{"compound": "VBO4", "space_group": "I-4", "method": "r²SCAN", "G-modulus [GPa]": 24.5, "modulus of elasticity [GPa]": 52.3, "lateral contraction ratio ν": 0.07, "density [g/cm^3]": 2.48, "bulk modulus [GPa]": 16.4, "elastic anisotropy (universal index)": 2.4}
{"compound": "MgHf3Mn2", "space_group": "P4/mmm", "method": "r²SCAN", "atomic volume [Å³ per atom]": 18.0}
{"compound": "RbTiI3", "space_group": "C2/m", "method": "r2SCAN+U+rVV10", "hole effective mass at 2 degrees from the direction perpendicular to the bc plane [mₑ]": 3.7, "hole mass 2° off the c-axis [mₑ]": 9.2, "hole effective mass along [010] [mₑ]": 10}
{"compound": "CsV(PO4)2", "space_group": "C2/m", "method": "r²SCAN", "atomic volume [Å³ per atom]": 15.4}
{"compound": "Ca3BiP", "space_group": "C2/m", "method": "r2SCAN+rVV10", "electron effective mass m* [mₑ]": 0.99}
{"compound": "CsCaUI6", "space_group": "P-31c", "method": "r2SCAN+U", "average partial charge on cesium by Bader partitioning [e]": 0.86, "average partial charge on calcium by Bader partitioning [e]": 1.54, "average partial charge on uranium by Bader partitioning [e]": 1.90, "average partial charge on iodine by Bader partitioning [e]": -0.72}
{"compound": "Ag8Cr3O12I2", "space_group": "P6_3/m", "method": "r²SCAN", "m*_DOS (electrons) [mₑ]": 8.1, "effective DOS N_c (T = 300 K) [cm^-3]": 5.8e+20, "E_CB2 − E_CB1 [eV]": 0.00, "valence-band hole effective mass [mₑ]": 2.3, "DOS effective mass m*_DOS (holes) [mₑ]": 3.7, "effective valence band density of states (300 K) [cm^-3]": 1.8e+20}
{"compound": "FeAsSe", "space_group": "P21/c", "method": "r²SCAN", "average partial charge on iron by Bader partitioning [e]": 0.43, "average partial charge on arsenic by Bader partitioning [e]": -0.03, "average partial charge on selenium by Bader partitioning [e]": -0.40}
{"compound": "Pt2RhIn", "space_group": "I-4m2", "method": "r²SCAN", "C_abs/V of a small sphere in water (400–700 nm) [μm²/μm³]": 13, "C_abs/V of a small sphere in water (700–1350 nm) [μm²/μm³]": 4.5}
{"compound": "TlIn2NpCl6", "space_group": "C2/m", "method": "r2SCAN+rVV10 shifted to the HSE06 gap", "static index of refraction (electronic only)": 1.90, "optical dielectric constant": 3.63, "index of refraction at 589 nm": 1.96, "zero-frequency electronic birefringence Δn(0)": 0.038, "refractive-index anisotropy at 589 nm": 0.052, "Abbe's number": 20}
{"compound": "HfMnPt2", "space_group": "P4/mmm", "method": "r²SCAN", "D(E_F) with spin-orbit interaction [per eV per atom]": 0.44, "cohesive energy including spin-orbit coupling [eV atom⁻¹]": 5.79}
{"compound": "TiTaMo", "space_group": "Cm", "method": "r²SCAN", "E_f [eV atom⁻¹]": -0.10}
{"compound": "GaZr4Se8", "space_group": "R-3m", "method": "r2SCAN+rVV10", "remark": "metallic, and in good metals electrons carry most of the heat", "B/G ratio": 1.04, "longitudinal wave velocity [km s⁻¹]": 3.50, "shear wave velocity [km s⁻¹]": 2.27, "average speed of sound [km s⁻¹]": 2.50, "Debye temperature (Θ_D) [K]": 252, "theoretical minimum κ_L [W m⁻¹ K⁻¹]": 0.52}
{"compound": "Ti4GeN2", "space_group": "Cmcm", "method": "r²SCAN", "electric field gradient (EFG) V_zz at germanium nuclei [×10²¹ V/m²]": -1.28, "Ge quadrupolar asymmetry parameter η_Q": 0.98, "absolute value of eQV_zz/h at the germanium nucleus [MHz]": 6.06, "highest NQR transition frequency for Ge [MHz]": 0.928, "electric field gradient (EFG) V_zz at nitrogen nuclei [×10²¹ V/m²]": -1.15, "N quadrupolar asymmetry parameter η_Q": 0.71}
{"compound": "BaSr2Al6", "space_group": "P6/mmm", "method": "r²SCAN", "λ_dip (reflectance) [nm]": 590, "R_min at the reflectivity dip [%]": 28}
{"compound": "Ti5Si2Te", "space_group": "I4/mcm", "method": "r²SCAN", "average atomic basin volume of titanium from Bader analysis [Å^3]": 12.2, "average atomic basin volume of silicon from Bader analysis [Å^3]": 20.5, "average atomic basin volume of tellurium from Bader analysis [Å^3]": 28.5}
{"compound": "potassium manganese fluoride", "space_group": "I4/mcm", "method": "r2SCAN+U", "bulk modulus [GPa]": 65, "expt.": "KMnF3 (perovskite, Pm-3m): bulk modulus 64.89 GPa (single crystal, 298 K, adiabatic, ultrasonic pulse)"}
{"compound": "Sr2HfSnO6", "space_group": "Fm-3m", "method": "r²SCAN", "electric field gradient (EFG) V_zz at strontium nuclei [×10²¹ V/m²]": 0.00, "electric field gradient (EFG) V_zz at hafnium nuclei [×10²¹ V/m²]": 0.00, "electric field gradient (EFG) V_zz at tin nuclei [×10²¹ V/m²]": 0.00, "electric field gradient (EFG) V_zz at oxygen nuclei [×10²¹ V/m²]": 3.76, "O quadrupolar asymmetry parameter η_Q": 0.00, "absolute value of eQV_zz/h at the oxygen nucleus [MHz]": 2.33}
{"compound": "YZr5Zn6", "space_group": "Immm", "method": "r²SCAN", "ε_1 at 633 nm": 4.6, "imaginary part of the relative permittivity at 633 nm": 26}
{"compound": "Zr2FeAg", "space_group": "P4/mmm", "method": "r²SCAN", "average atomic basin volume of zirconium from Bader analysis [Å^3]": 15.8, "average atomic basin volume of iron from Bader analysis [Å^3]": 18.8, "average atomic basin volume of silver from Bader analysis [Å^3]": 23.5}
{"compound": "Ta4Ru5Sn", "space_group": "P4/mmm", "method": "r²SCAN", "Fermi-level density of states [per eV per atom]": 0.80}
{"compound": "C15H18INO", "space_group": "P-1", "method": "r2SCAN+rVV10", "E_f [eV atom⁻¹]": -0.12}
{"compound": "NaAu(SO4)2", "space_group": "P2_1/c", "method": "r²SCAN", "bulk modulus [GPa]": 27}
{"compound": "ScNi2Ir", "space_group": "P4/mmm", "method": "r²SCAN", "local magnetic moment on Sc [μ_B]": -0.08, "local magnetic moment on Ni [μ_B]": 0.50, "local magnetic moment on Ir [μ_B]": 0.20}